Calculated properties

When Ga1 Ge2 Ru3 in P6/mmm, No. 191 is calculated with GGA-PBEsol, the incompressibility is 185 GPa.
When Fe1 Ti2 in I4/mmm, No. 139 is calculated with PET-OMat-S (machine-learned potential), the incompressibility is 146 GPa.
When ordered MgP0.5As1.5 in Cmc2_1, No. 36 is calculated with PET-MAD-S 1.6 (machine-learned potential), the incompressibility is 54 GPa.
We ran MACE-MPA-0+D3(BJ) (machine-learned potential) on BiSb3P4Se4 in P1 (on the lattice of BiSb3P4S4) and found that its incompressibility is 30 GPa.